Simulation summary

Formula & Case & Theory & Remark & Shortest bond from adsorbate N to surface Au [Å] \\
\hline
HNMe2 adsorbed on bare Au(111) & coverage 0.86 per nm², intact & rev-vdW-DF2 & the real surface's reconstruction is left out & 2.39 \\